Computed values

formula  theory  remark  Young's modulus [GPa]  mean coordination by solid-angle shells  mean bond length by solid-angle shells [Å]
Fe68B16Ta16 glass  r2SCAN meta-GGA  a learned potential made the glass; the density missed its lab check  148.405  12.230  2.56